Computed values

An atomically thin sheet of Mo2STe3 was studied in r2SCAN+SOC, where its theoretical min. direct gap equals 1.056 eV.

Within MACE-MPA-0 (machine-learned potential), HfN6TiZr4 [Cm, no. 8] (-3.6% biaxial strain in (100), no Poisson relaxation) is found to have a total energy per atom referenced to zero strain of 60.32 meV per atom and a mean in-plane stress (negative in compression) of -25.47 GPa.